Relaxed structures from a DFT study of an ordered monolayer of the carboxylic acid C11H5F17O2 (R-COOH → RCOO* + H*, R = 1H,1H,2H,2H-perfluorodecyl, H* on a surface anion) on bare rutile TiO2(110)

They can include metastable forms, forms that only their symmetry keeps from distorting, and reference structures, such as a clean host or a free molecule. Many lattices were held, and may come from another functional. Learned potentials proposed many of the starting structures, and made any amorphous part.

A slab (22 C, 34 F, 16 H, 43 O and 18 Ti atoms), relaxed in rev-vdW-DF2 with the first 27 atoms held:
133
Lattice="7.142 5.2301 0 -3.8299 5.23 0 0 0 42" pbc="T T F"
H -3.136 5.734 1
H -0.756 7.477 1
H 1.625 9.221 1
H -0.01 4.998 1.433
H 2.371 6.741 1.433
O -1.346 6.812 1.391
H 4.751 8.485 1.433
O 1.035 8.555 1.391
O 3.415 10.299 1.391
O -1.915 2.615 2.001
O 0.466 4.358 2.001
O 2.846 6.102 2.001
Ti 0 0 3.27
Ti 2.381 1.743 3.27
O 0.441 1.895 3.27
Ti -0.725 3.487 3.27
Ti 4.761 3.487 3.27
O 2.821 3.639 3.27
O -1.89 5.078 3.27
Ti 1.656 5.23 3.27
O 5.202 5.382 3.27
O 0.491 6.821 3.27
Ti 4.037 6.973 3.27
O 2.871 8.565 3.27
O -1.915 2.615 4.538
O 0.466 4.358 4.538
O 2.846 6.102 4.538
O -3.802 5.212 5.312
O -1.414 6.961 5.316
O 0.95 8.691 5.315
O 0.048 2.445 6.534
O 2.424 4.19 6.545
O 4.808 5.931 6.533
Ti -2.6 6.1 6.517
Ti 2.135 9.565 6.509
Ti 0.481 4.342 6.587
O -1.459 4.498 6.568
Ti 2.868 6.087 6.576
O 0.924 6.241 6.577
Ti -0.237 7.833 6.591
O 3.305 7.986 6.568
Ti -1.892 2.595 6.674
O -3.815 5.227 7.882
O -1.45 6.96 7.875
O 0.957 8.726 7.868
O 0.479 4.301 8.533
O 2.903 6.074 8.524
O -1.866 2.567 8.561
Ti -3.791 5.197 9.737
O 2.853 3.61 9.788
O 0.522 6.793 9.779
Ti -1.401 6.944 9.819
Ti 3.986 6.87 9.843
Ti 0.962 8.681 9.803
Ti -0.595 3.507 9.868
O -1.855 5.054 9.903
O 2.896 8.532 9.878
O 0.46 1.841 9.985
Ti 1.691 5.198 9.988
O 5.261 5.36 9.976
O 0.5 4.333 11.093
O 2.877 6.079 11.081
O -1.923 2.626 11.237
H -2.439 3.33 11.703
O 0.684 8.524 11.844
O 2.675 1.963 11.861
O 3.508 10.14 11.932
H 5.757 6.851 12.254
C 3.528 2.726 12.43
C 6.824 5.305 13.001
O 5.994 6.308 13.115
H 1.626 4.322 13.289
H 3.129 5.226 13.553
C 3.311 3.068 13.883
C 2.521 4.392 13.934
H 4.137 9.135 14.134
C 3.324 9.855 14.305
H 2.747 2.259 14.368
H 4.285 3.161 14.379
H 2.433 9.288 14.625
H 1.249 1.021 15.053
F 1.214 5.902 15.192
C 1.985 4.752 15.304
C 0.386 0.421 15.38
H -0.449 1.112 15.565
F 1.148 3.754 15.761
F 3.971 5.916 15.864
C 3.072 5.018 16.394
F -2.052 4.073 16.494
F 3.734 3.839 16.613
C -3.074 4.984 16.686
F 2.992 9.513 17.194
F -1.404 6.527 17.35
F 2.115 6.857 17.557
F 0.299 1.805 17.776
C 2.559 5.584 17.767
C -2.614 6.018 17.758
F 1.514 4.813 18.186
F 4.702 6.365 18.462
C 3.653 5.605 18.901
F 4.082 4.327 19.109
F -1.805 4.284 19.186
C -2.463 5.478 19.215
F -3.713 5.283 19.732
F 1.819 2.516 19.846
F -0.339 6.286 19.935
F 2.626 7.418 20.089
C -1.675 6.46 20.156
C 3.16 6.176 20.28
F 2.19 5.341 20.755
F 5.138 7.299 20.996
F 4.988 5.125 21.43
C 4.291 6.297 21.369
C -1.973 6.236 21.678
F -2.061 4.897 21.922
F 0.658 1.591 21.968
F 3.404 2.787 22.088
C -0.872 6.841 22.619
F 0.171 5.963 22.682
C 3.761 6.612 22.81
F 2.971 7.726 22.765
F 3.02 5.558 23.258
F -1.547 2.737 23.61
C 4.872 6.862 23.885
F 5.704 5.801 23.971
C 2.452 1.892 24.072
F 1.665 3.005 24.059
F -2.118 6.055 24.501
F 0.618 8.308 24.681
F 4.266 7.035 25.084
C -0.242 7.361 25.12
F 0.442 6.225 25.369
F 3.026 2.557 26.275

A slab (22 C, 34 F, 16 H, 43 O and 18 Ti atoms), relaxed in rev-vdW-DF2 with the first 27 atoms held:
133
Lattice="7.142 5.2301 0 -3.8299 5.23 0 0 0 42" pbc="T T F"
H -3.136 5.734 1
H -0.756 7.477 1
H 1.625 9.221 1
H -0.01 4.998 1.433
H 2.371 6.741 1.433
O -1.346 6.812 1.391
H 4.751 8.485 1.433
O 1.035 8.555 1.391
O 3.415 10.299 1.391
O -1.915 2.615 2.001
O 0.466 4.358 2.001
O 2.846 6.102 2.001
Ti 0 0 3.27
Ti 2.381 1.743 3.27
O 0.441 1.895 3.27
Ti -0.725 3.487 3.27
Ti 4.761 3.487 3.27
O 2.821 3.639 3.27
O -1.89 5.078 3.27
Ti 1.656 5.23 3.27
O 5.202 5.382 3.27
O 0.491 6.821 3.27
Ti 4.037 6.973 3.27
O 2.871 8.565 3.27
O -1.915 2.615 4.538
O 0.466 4.358 4.538
O 2.846 6.102 4.538
O -3.814 5.219 5.3
O -1.421 6.968 5.305
O 0.947 8.707 5.316
O 0.037 2.457 6.548
O 2.423 4.205 6.547
O 4.797 5.94 6.543
Ti -2.621 6.098 6.497
O 3.301 7.985 6.549
Ti -1.901 2.606 6.575
Ti 0.48 4.355 6.6
O -1.458 4.503 6.561
Ti 2.858 6.088 6.583
O 0.924 6.247 6.557
Ti -0.225 7.849 6.583
Ti 2.127 9.566 6.57
O -3.816 5.216 7.841
O 2.388 1.751 7.852
O 0.955 8.705 7.893
O 0.509 4.372 8.539
O 5.222 7.818 8.53
O 2.861 6.093 8.558
O -1.86 5.06 9.741
Ti -3.789 5.195 9.75
Ti 4.059 6.928 9.74
O 0.42 1.888 9.755
Ti -0.638 3.501 9.845
Ti -1.432 6.952 9.768
O 2.835 3.633 9.898
O 5.228 5.386 9.881
O 0.477 6.812 9.896
O 2.897 8.567 9.894
Ti 0.941 8.712 9.92
Ti 1.638 5.192 9.991
O -1.908 2.626 11.147
O 0.448 4.345 11.079
O 2.863 6.141 11.152
O 2.032 1.608 11.799
O -3.543 5.396 11.809
H 4.801 8.375 11.856
O 0.967 8.691 11.858
H 2.687 6.746 11.985
C 1.016 1.072 12.352
H 0.936 3.599 12.983
C 1.62 8.561 12.973
O 2.542 7.73 13.143
H 4.882 5.258 13.639
C 0.595 1.57 13.709
H -0.495 1.438 13.774
C 0.985 3.035 13.928
F -0.017 5.887 14.044
C 4.954 4.245 14.07
H 2.006 3.119 14.32
H 3.91 3.945 14.263
F -1.267 3.634 14.406
H 1.046 0.923 14.48
C 0.038 3.685 14.899
C 0.349 5.186 15.168
H 2.941 9.865 15.22
F 1.697 5.352 15.33
C 5.759 4.234 15.371
H 2.043 8.441 15.762
F 4.707 6.318 15.914
F 0.033 3.017 16.104
F -0.693 7.124 16.07
C 5.034 5.065 16.418
C -0.401 5.826 16.398
F -1.582 5.167 16.576
F 3.848 4.443 16.755
F -0.091 0.589 17.419
F 1.39 6.795 17.583
C 5.823 5.311 17.736
C 0.407 5.862 17.744
F 0.979 4.648 17.973
F 2.181 9.328 18.344
F -1.689 2.354 18.381
F 2.661 2.149 18.702
F 3.791 6.153 18.711
C 5.145 6.304 18.752
C -0.471 6.24 18.994
F -1.35 5.223 19.216
F 1.291 7.433 20.098
C 5.605 6.087 20.232
F -0.188 0.654 20.257
C 0.35 6.473 20.315
F 0.98 5.302 20.634
F 4.979 4.971 20.71
F 4.073 7.843 20.805
F -0.896 3.009 21.044
C 5.267 7.297 21.178
F 2.753 2.912 21.266
C -0.51 6.931 21.543
F -1.499 6.021 21.774
C 5.17 6.884 22.687
F 1.262 8.026 22.759
F 3.997 6.209 22.882
C 0.29 7.095 22.88
F 6.215 6.054 22.981
F -2.726 3.87 23.201
F 0.846 5.926 23.265
C -1.93 2.867 23.676
F -0.647 3.319 23.765
F -0.576 7.498 23.84
C 4.723 7.763 25.124
F 3.389 7.564 25.153
F 5.345 6.657 25.593
F -2.124 3.575 25.934

A slab (22 C, 34 F, 16 H, 43 O and 18 Ti atoms), relaxed in rev-vdW-DF2 with the first 27 atoms held:
133
Lattice="7.142 5.2301 0 -3.8299 5.23 0 0 0 42" pbc="T T F"
H -3.136 5.734 1
H -0.756 7.477 1
H 1.625 9.221 1
H -0.01 4.998 1.433
H 2.371 6.741 1.433
O -1.346 6.812 1.391
H 4.751 8.485 1.433
O 1.035 8.555 1.391
O 3.415 10.299 1.391
O -1.915 2.615 2.001
O 0.466 4.358 2.001
O 2.846 6.102 2.001
Ti 0 0 3.27
Ti 2.381 1.743 3.27
O 0.441 1.895 3.27
Ti -0.725 3.487 3.27
Ti 4.761 3.487 3.27
O 2.821 3.639 3.27
O -1.89 5.078 3.27
Ti 1.656 5.23 3.27
O 5.202 5.382 3.27
O 0.491 6.821 3.27
Ti 4.037 6.973 3.27
O 2.871 8.565 3.27
O -1.915 2.615 4.538
O 0.466 4.358 4.538
O 2.846 6.102 4.538
O -3.796 5.221 5.301
O -1.426 6.956 5.322
O 0.945 8.697 5.303
O 0.041 2.457 6.541
O 2.42 4.195 6.535
O 4.807 5.94 6.537
Ti 2.15 9.575 6.47
Ti -1.895 2.607 6.576
Ti 0.482 4.351 6.575
O -1.454 4.5 6.566
Ti -2.594 6.115 6.6
Ti 2.867 6.08 6.581
O 0.929 6.24 6.565
Ti -0.261 7.817 6.598
O 3.305 7.982 6.558
O -3.826 5.225 7.845
O 2.39 1.75 7.897
O 0.95 8.701 7.856
O -1.875 2.611 8.534
O 0.503 4.344 8.545
O 2.882 6.045 8.537
Ti -3.814 5.217 9.748
Ti 4.083 6.953 9.707
O 2.932 8.521 9.709
O 5.194 5.353 9.816
Ti 0.979 8.678 9.752
O 0.436 1.865 9.87
Ti -0.649 3.534 9.914
O 2.885 3.646 9.937
O -1.882 5.061 9.895
Ti 1.647 5.164 9.908
O 0.509 6.805 9.91
Ti -1.439 6.963 10.013
O 0.493 4.353 11.077
O 5.256 7.793 11.148
O 2.863 6.157 11.161
H 2.381 6.815 11.711
H -1.345 2.121 11.849
O 1.402 8.665 11.842
O 3.094 10.159 11.763
O 2.233 1.816 11.884
C 2.341 9.349 12.392
C 1.532 2.416 12.851
O 0.318 2.279 12.996
H 2.956 3.961 13.144
H -2.398 3.731 13.697
C 2.398 3.243 13.772
H -2.966 5.402 13.847
C 2.585 9.186 13.877
H 3.155 2.566 14.208
C -3.127 4.382 14.212
H 2.367 8.147 14.173
H 5.671 4.591 14.393
H 0.892 4.675 14.414
C 1.575 3.93 14.854
F 3.168 5.656 15.275
H 0.949 3.196 15.378
C -2.728 4.35 15.666
F -1.428 4.834 15.746
C 2.447 4.625 15.873
F -0.113 1.145 15.96
F 4.433 8.294 16.149
F 3.379 3.755 16.405
F 0.871 6.259 16.531
C -3.607 5.218 16.626
F 2.378 9.765 16.885
C 1.615 5.225 17.049
F 0.762 4.249 17.49
F -1.981 6.581 17.681
F 3.436 6.537 17.871
C -2.909 5.622 17.972
C 2.411 5.742 18.292
F -0.842 1.912 18.51
F -2.275 4.524 18.479
F 1.237 7.769 18.688
F 2.937 4.663 18.937
C -0.06 0.942 19.071
C 1.52 6.578 19.289
F 6.288 5.14 19.477
F 0.352 5.904 19.519
F 1.502 2.535 19.949
C 0.652 1.542 20.338
F 3.347 7.556 20.454
C 2.189 6.865 20.677
F -0.851 3.308 20.88
F -2.454 5.774 20.927
F 4.589 3.539 21.047
F 2.486 5.678 21.279
C -0.329 2.159 21.402
F 5.793 6.518 21.654
C 1.283 7.679 21.675
F 0.258 6.869 22.074
F 1.488 3.23 22.545
F 2.955 9.122 22.583
C 0.356 2.501 22.771
C 2.042 8.177 22.95
F -0.83 4.541 23.274
F 0.692 1.34 23.403
F 4.213 4.592 23.536
F 2.696 7.128 23.53
C -0.533 3.32 23.764
F -1.682 2.66 24.031
C 1.127 8.817 24.048
F 0.306 7.896 24.596
F 0.155 3.477 24.919
F 1.922 9.32 25.022

A slab (11 C, 17 F, 9 H, 28 O and 12 Ti atoms), relaxed in rev-vdW-DF2 with the first 18 atoms held:
77
Lattice="-6.2106 3.4867 0 -4.7614 -3.4867 0 0 0 42" pbc="T T F"
H -10.278 0.504 1
H -7.898 2.247 1
H -7.152 -0.232 1.433
H -4.771 1.511 1.433
O -8.488 1.582 1.391
O -6.107 3.325 1.391
O -6.676 -0.872 2.001
O -4.296 0.872 2.001
Ti -2.381 -1.743 3.27
O -4.321 -1.591 3.27
O -9.032 -0.152 3.27
Ti -5.486 0 3.27
Ti 0 0 3.27
O -1.94 0.152 3.27
O -6.651 1.591 3.27
Ti -3.105 1.743 3.27
O -6.676 -0.872 4.538
O -4.296 0.872 4.538
O -8.572 1.742 5.315
O -6.194 3.475 5.315
Ti -6.659 -0.876 6.54
Ti -9.758 0.862 6.536
O -4.728 -1.035 6.556
O -8.6 -0.725 6.553
O -2.333 0.715 6.561
O -6.225 1.016 6.56
Ti -7.381 2.611 6.557
Ti -4.281 0.863 6.678
O -10.947 -0.001 7.877
O -8.577 1.723 7.875
O -6.678 -0.857 8.542
O -4.279 0.868 8.555
O -1.947 0.156 9.783
O -6.623 1.582 9.806
Ti -8.594 1.739 9.798
Ti -6.181 3.451 9.8
Ti -7.781 -1.737 9.857
O -4.296 -1.588 9.908
Ti -5.538 -0.051 9.914
O -9.042 -0.144 9.964
O -6.669 -0.888 11.073
O -4.293 0.894 11.197
O -2.153 -1.461 11.835
O -0.306 -0.153 11.854
H -4.665 1.489 11.88
C -1.401 -0.58 12.369
H -3.877 -0.66 13.31
H -6.688 -2.323 13.359
C -1.862 0.095 13.635
C -3.21 -0.419 14.152
F -4.202 1.749 14.227
H -1.069 0.025 14.396
F -6.127 -0.041 14.706
H -3.084 -1.334 14.751
C -3.876 0.638 15.003
C -5.194 0.16 15.693
F -3.01 1.084 15.98
F -6.001 2.351 16.184
F -4.939 -1.043 16.299
F -8.092 0.584 16.429
C -5.793 1.131 16.773
C -7.149 0.659 17.418
F -4.878 1.272 17.772
F -1.771 -0.665 17.971
F -6.961 -0.577 17.957
F -3.748 -2.636 18.319
C -7.702 1.614 18.543
C -8.998 1.082 19.261
F -6.742 1.782 19.499
F -3.688 -0.235 19.747
F -8.698 -0.092 19.889
F -5.689 -2.104 20.138
C -3.384 -1.428 20.333
C -4.69 -1.936 21.033
F -2.457 -1.22 21.314
F -4.478 -3.1 21.682
F -5.074 -1.001 21.932

A slab (11 C, 17 F, 9 H, 28 O and 12 Ti atoms), relaxed in rev-vdW-DF2 with the first 18 atoms held:
77
Lattice="4.7614 3.4867 0 -3.8299 5.23 0 0 0 42" pbc="T T F"
H -3.136 5.734 1
H -0.756 7.477 1
H -0.01 4.998 1.433
H 2.371 6.741 1.433
O -1.346 6.812 1.391
O 1.035 8.555 1.391
O -1.915 2.615 2.001
O 0.466 4.358 2.001
Ti 0 0 3.27
Ti 2.381 1.743 3.27
O 0.441 1.895 3.27
Ti -0.725 3.487 3.27
O 2.821 3.639 3.27
O -1.89 5.078 3.27
Ti 1.656 5.23 3.27
O 0.491 6.821 3.27
O -1.915 2.615 4.538
O 0.466 4.358 4.538
O -3.816 5.216 5.315
O -1.419 6.967 5.314
O 0.045 2.455 6.538
Ti 0.477 4.348 6.541
Ti -2.614 6.1 6.538
O 2.418 4.192 6.567
O -1.455 4.505 6.552
O 0.916 6.241 6.577
Ti -0.232 7.844 6.554
Ti -1.897 2.608 6.678
O -3.792 5.225 7.871
O -1.451 6.96 7.88
O 0.448 4.323 8.542
O -1.866 2.618 8.556
O 2.851 3.65 9.784
Ti 1.629 5.16 9.823
O 0.513 6.792 9.767
Ti -1.41 6.924 9.801
Ti 0.942 8.696 9.794
O 0.45 1.867 9.943
Ti -0.63 3.486 9.944
O -1.881 5.078 9.971
O 0.511 4.364 11.068
O 2.818 6.104 11.199
O 2.621 2.023 11.83
H 2.357 6.686 11.839
O 0.69 8.481 11.851
C 3.425 2.844 12.383
H 0.961 3.439 13.097
C 3.048 3.433 13.719
H 3.352 4.492 13.683
C 1.55 3.285 14.015
H 1.323 2.281 14.402
H 3.665 2.959 14.501
F -1.212 4.371 14.45
F 1.214 5.596 14.473
C 1.109 4.322 15.02
C -0.364 4.135 15.509
F -0.505 2.828 15.891
F 1.926 4.301 16.135
F -3.071 5.678 16.253
F -0.593 6.349 16.346
C -0.81 5.045 16.699
F 2.038 7.107 17.004
C -2.324 4.916 17.112
F -0.046 4.742 17.788
F 3.699 3.153 18.131
F -0.533 1.769 18.588
C -2.592 5.388 18.587
F -1.873 6.518 18.833
C -0.274 0.466 18.902
F -2.158 4.398 19.419
F 1.775 4.039 19.942
C 4.114 3.714 20.403
F 0.228 7.602 20.634
C 2.743 4.328 20.843
F 2.837 5.667 20.973
F 0.322 0.78 21.194
F 2.393 3.804 22.039

A slab (11 C, 17 F, 9 H, 28 O and 12 Ti atoms), relaxed in rev-vdW-DF2 with the first 18 atoms held:
77
Lattice="4.7614 3.4867 0 -3.8299 5.23 0 0 0 42" pbc="T T F"
H -3.136 5.734 1
H -0.756 7.477 1
H -0.01 4.998 1.433
H 2.371 6.741 1.433
O -1.346 6.812 1.391
O 1.035 8.555 1.391
O -1.915 2.615 2.001
O 0.466 4.358 2.001
Ti 0 0 3.27
Ti 2.381 1.743 3.27
O 0.441 1.895 3.27
Ti -0.725 3.487 3.27
O 2.821 3.639 3.27
O -1.89 5.078 3.27
Ti 1.656 5.23 3.27
O 0.491 6.821 3.27
O -1.915 2.615 4.538
O 0.466 4.358 4.538
O -3.817 5.217 5.314
O -1.423 6.974 5.314
O 0.035 2.452 6.538
Ti -1.901 2.611 6.539
O -1.467 4.502 6.549
Ti -2.616 6.105 6.536
O 2.425 4.204 6.569
O 0.923 6.253 6.576
Ti -0.231 7.849 6.553
Ti 0.473 4.35 6.681
O -3.805 5.242 7.88
O -1.446 6.951 7.866
O -1.87 2.634 8.543
O 0.457 4.321 8.555
O 2.811 3.628 9.784
Ti -3.782 5.195 9.811
Ti 1.74 5.246 9.821
O 0.52 6.804 9.764
Ti -1.417 6.972 9.778
O 0.476 1.893 9.946
Ti -0.749 3.402 9.949
O -1.883 5.084 9.968
O 2.837 6.066 11.07
O 0.469 4.411 11.196
O 4.443 3.344 11.833
H 0.047 5.047 11.811
O -1.148 7.155 11.838
C 3.41 2.83 12.38
H 0.916 3.087 13.134
C 2.997 3.375 13.723
H 3.202 4.457 13.685
C 1.524 3.091 14.052
F 1.016 5.401 14.324
F -1.327 4.139 14.404
H 1.404 2.112 14.537
H 3.669 2.957 14.492
C 0.993 4.167 14.968
C -0.472 3.937 15.461
F -0.579 2.633 15.857
F 1.8 4.284 16.084
F -3.18 5.494 16.172
F -0.698 6.154 16.288
C -0.928 4.852 16.644
F 1.918 6.922 16.928
C -2.445 4.731 17.04
F -0.18 4.547 17.745
F 3.567 2.969 18.027
F -0.673 1.585 18.494
C -2.73 5.204 18.51
C 4.346 3.768 18.808
F -2.015 6.336 18.761
F -2.304 4.215 19.348
F 1.625 3.857 19.797
C 3.954 3.528 20.304
F 0.072 7.416 20.534
C 2.573 4.137 20.721
F 2.664 5.475 20.864
F 0.148 0.601 21.108
F 2.197 3.603 21.904

A slab (22 C, 34 F, 20 H, 69 O and 30 Ti atoms), relaxed in rev-vdW-DF2 with the first 45 atoms held:
175
Lattice="11.9034 8.7167 0 -3.8299 5.23 0 0 0 42" pbc="T T F"
H -3.136 5.734 1
H -0.756 7.477 1
H 1.625 9.221 1
H 4.006 10.964 1
H 6.386 12.707 1
H -0.01 4.998 1.433
H 2.371 6.741 1.433
O -1.346 6.812 1.391
H 4.751 8.485 1.433
O 1.035 8.555 1.391
H 7.132 10.228 1.433
O 3.415 10.299 1.391
O 5.796 12.042 1.391
H 9.513 11.971 1.433
O 8.177 13.785 1.391
O -1.915 2.615 2.001
O 0.466 4.358 2.001
O 2.846 6.102 2.001
O 5.227 7.845 2.001
O 7.608 9.588 2.001
Ti 0 0 3.27
Ti 2.381 1.743 3.27
O 0.441 1.895 3.27
Ti -0.725 3.487 3.27
Ti 4.761 3.487 3.27
O 2.821 3.639 3.27
O -1.89 5.078 3.27
Ti 1.656 5.23 3.27
Ti 7.142 5.23 3.27
O 5.202 5.382 3.27
O 0.491 6.821 3.27
Ti 4.037 6.973 3.27
Ti 9.523 6.973 3.27
O 7.583 7.125 3.27
O 2.871 8.565 3.27
Ti 6.417 8.717 3.27
O 9.964 8.869 3.27
O 5.252 10.308 3.27
Ti 8.798 10.46 3.27
O 7.633 12.052 3.27
O -1.915 2.615 4.538
O 0.466 4.358 4.538
O 2.846 6.102 4.538
O 5.227 7.845 4.538
O 7.608 9.588 4.538
O -3.807 5.224 5.298
O -1.408 6.973 5.313
O 0.939 8.696 5.324
O 3.341 10.463 5.319
O 5.694 12.182 5.301
O 0.035 2.443 6.537
O 4.811 5.944 6.545
Ti -2.575 6.121 6.485
O 9.565 9.425 6.532
Ti 2.139 9.575 6.507
O 8.068 11.488 6.537
Ti 6.874 13.045 6.457
Ti -1.891 2.604 6.589
O 2.414 4.187 6.576
Ti 0.483 4.348 6.64
O -1.473 4.494 6.556
O 0.915 6.242 6.593
O 7.192 7.693 6.572
Ti -0.22 7.846 6.618
Ti 5.231 7.832 6.625
O 3.3 7.991 6.553
Ti 7.616 9.584 6.579
O 5.686 9.743 6.563
Ti 4.5 11.312 6.603
Ti 2.867 6.088 6.669
O -3.82 5.224 7.845
O -1.466 6.941 7.878
O 0.957 8.732 7.874
O 3.33 10.44 7.877
O 5.739 12.218 7.859
O 5.217 7.84 8.54
O 7.64 9.649 8.536
O 0.435 4.306 8.552
O 2.899 6.1 8.552
O 10.004 11.295 8.561
Ti 0.006 0.007 9.628
O 7.588 7.143 9.733
Ti 8.804 10.479 9.743
O 2.82 3.611 9.807
Ti 7.137 5.25 9.816
O 0.508 6.804 9.751
Ti -1.415 6.949 9.841
Ti 9.521 6.984 9.785
Ti 0.948 8.702 9.818
O 5.304 10.332 9.834
O 2.882 8.586 9.937
Ti 6.325 8.664 9.888
O 10.004 8.875 9.946
O 0.454 1.851 9.995
Ti -0.608 3.543 9.99
O -1.922 5.057 9.98
Ti 1.713 5.229 9.956
O 5.235 5.362 9.953
Ti 4.022 6.964 10.027
O 7.65 12.074 9.986
O 0.496 4.384 11.119
O 2.839 6.089 11.12
O 5.266 7.853 11.104
O 7.659 9.53 11.162
O 9.994 11.301 11.179
H 8.178 8.91 11.717
O 9.153 6.948 11.834
O 0.725 8.442 11.815
O 7.447 5.454 11.853
O -1.053 7.05 11.881
H 9.595 11.725 11.962
C 8.338 6.156 12.431
C -0.048 7.619 12.42
F 7.745 11.909 13.235
H 2.354 7.811 13.375
H 2.085 6.072 13.573
H 6.258 9.79 13.572
C 0.302 7.311 13.859
C 4.663 11.258 13.924
C 1.816 7.061 13.975
F -1.507 2.646 14.173
H -0.295 6.457 14.209
H 3.836 10.647 14.311
C 5.998 10.581 14.294
H 8.433 7.027 14.382
C 7.196 11.505 14.444
H 3.852 2.967 14.454
F 8.574 9.587 14.639
F 4.404 8.006 14.677
F 4.238 5.812 14.998
F 6.851 12.651 15.124
C 8.335 10.801 15.24
H 5.867 10.098 15.274
C 9.703 11.557 15.339
C 2.314 7.166 15.394
F 0.778 1.835 15.534
F -2.42 4.177 15.492
C 3.868 7.037 15.491
F 0.311 3.964 15.941
F 1.975 8.396 15.937
F 6.622 7.779 16.002
F 1.75 6.205 16.206
C 0.194 2.694 16.421
C -1.325 2.337 16.542
F 7.875 10.571 16.511
F 10.467 9.697 16.625
F 2.933 3.399 16.747
F 6.361 5.708 16.762
C 4.491 7.192 16.921
C 6.05 7.017 16.987
F -1.024 6.458 17.223
F 8.831 7.104 17.323
F 4.199 8.445 17.392
C 2.499 2.481 17.664
F -1.814 2.9 17.687
F 3.927 6.264 17.744
C 0.946 2.601 17.8
C 6.69 7.453 18.354
F 6.659 8.815 18.433
F 0.493 1.503 18.475
F 0.656 3.72 18.526
C 8.18 6.969 18.519
F 0.762 7.639 18.782
F 4.342 10.879 18.862
F 7.281 12.147 18.88
C 3.294 2.721 18.989
F 9.227 9.023 19.148
F 3.217 4.01 19.377
F 5.955 6.936 19.379
C 8.982 7.762 19.604
F -1.022 7.163 19.977
C 6.532 12.36 19.986
F 6.37 11.19 20.639
F 8.229 7.838 20.741
F 7.189 13.219 20.797
